alpha-MnS in Fm-3m, (001) surface, 5.1 Å film
functional: DFT (PBE)
remark: not the ground state
work function: 4.31 eV